With DD-RSH-CAM, we obtain for Na2ThBr6 (P-31m) a calculated smallest direct gap of 7.088 eV.
With r2SCAN meta-GGA, we obtain for BaCaBeSb2 (Cmc21) (at 2 GPa) a calculated smallest direct gap of 0.519 eV.
Calculations on AlInWO6 (P312) (-2% biaxial strain in the (10-10) plane) with PBE0 yield a calculated smallest direct gap of 4.790 eV.
With r2SCAN+rVV10, we obtain for ZrTeSe4 (C2/m) a calculated smallest direct gap of 0.710 eV.
With GGA-PBEsol, we obtain for TlAlPAs (R3m) (remark: doubtful: the gap is so narrow that the bands may be crossed or inverted) a calculated smallest direct gap of 0.035 eV.
With TASK, we obtain for CaSnS2 (P4/mmm) a calculated smallest direct gap of 0.194 eV.
With DD-RSH-CAM, we obtain for ScAlF6 (Fm-3m) (fixed YAlF6 cell) a calculated smallest direct gap of 14.12 eV.
With HSE06 hybrid DFT, we obtain for MgPbTi2O6 (Pmm2) a calculated smallest direct gap of 4.497 eV.
Calculations on Al6P5As (Pmm2) (fixed Ga6P5As cell) with DD-RSH-CAM yield a calculated smallest direct gap of 2.237 eV.
With HSE06 hybrid DFT, we obtain for BaSrS2O6 (R-3) a calculated smallest direct gap of 6.226 eV, a hole mass (harmonic mean over directions) of 3.941 m_e, a shear modulus (Hill average) of 15.22 GPa, a Young's modulus (Hill average) of 41.24 GPa, an elastic constant C11 of 78.59 GPa and an elastic constant C12 of 37.34 GPa.
Calculations on CaSiF6 (Fm-3m) with r2SCAN-L yield a calculated smallest direct gap of 7.796 eV.
With HSE06 hybrid DFT, we obtain for Ca2In3GaTe8 (Pm) (+3.6% biaxial strain in the (010) plane, other dimensions held) a calculated smallest direct gap of 1.752 eV, an energy relative to the unstrained cell of 16.55 meV/atom and a mean in-plane stress, positive in tension of 1.912 GPa.
Calculations on ordered Cd0.25Hg0.75O (Pm) (biaxially strained by +2% in the (010) plane) with HSE06+D3(BJ) yield a calculated smallest direct gap of 2.167 eV, an energy relative to the unstrained cell of 5.386 meV/atom and a mean in-plane stress, positive in tension of 2.654 GPa.
With HSE06 hybrid DFT, we obtain for ordered Sc0.5In0.5N (Cm) a calculated smallest direct gap of 2.550 eV.
Calculations on BaSrCu2S2F2 (P4mm) with HSE06 hybrid DFT yield a calculated smallest direct gap of 2.902 eV.
With HSE06 hybrid DFT, we obtain for In2Ga5AlN8 (P3m1) a calculated smallest direct gap of 1.406 eV.